DFT results

Compound & Symmetry & Functional & Mixing enthalpy (reference states: Bi and Sb, both in space group R-3m) [meV atom⁻¹] \\
\hline
BiSb & R3m & PBEsol & -5.449 \\
Bi7Sb & R3m & PET-OMAD-S (machine-learned potential) & 1.174 \\